Simulation summary

Within r²SCAN-D4//PBE0-D3(BJ), the gas-phase reaction GeCl3(NEtMe) → GeCl3(NHMe) + C2H4 (remark: not checked against measurements) is found to have an activation enthalpy at 298 K (one step) of 268.5 kJ/mol.
Within r²SCAN-D4//ωB97X-D3(BJ), the protolytic elimination of C₂H₆ from Ga(C₂H₅)₃ + N₂H₄ to form Ga(NH₂NH)(C₂H₅)₂ in the gas phase (remark: the same calculation in ωB97M-V missed its lab check on activation energies) is found to have an activation enthalpy at 298 K (from separated reactants, singlet path) of 39.3 kJ/mol.
Within RPBE//PBE0-D3(BJ), the gas-phase reaction cyclo[C(CH2CH3)(SiH3)CHCHCHCH] → cyclo[CH(CH2CH3)CHCHCHCH] + SiH2 (remark: the same calculation in ωB97M-V missed its lab check on main-group barriers) is found to have an activation enthalpy at 298 K (one step) of 239.9 kJ/mol.
Within r²SCAN-D4//ωB97X-D3(BJ), the gas-phase reaction HfCpCl3 + SiH(OSiH3)3 → HfHCpCl2 + SiCl(OSiH3)3 (second reactant: a molecular model of a hydride; surface modeled: silica) (remark: not checked against measurements; the saddle lies below the separated products; another of the model's groups binds in the highest saddle, which may lie too low) is found to have an activation enthalpy at 298 K (from separated reactants, singlet path) of 68.9 kJ/mol.